DFT results

At the r²SCAN level, Sr2YAsO6 (Fm-3m, #225) shows an electron DOS effective mass of 1.1 m_0, an effective density of states in the conduction band at 300 K of 2.8e+19 cm⁻³, an E_CB2 − E_CB1 of 0.89 eV, a hole effective mass of 2.1 m_0, a hole density-of-states effective mass of 5.9 m_0 and an effective valence band density of states (300 K) of 3.6e+20 cm⁻³.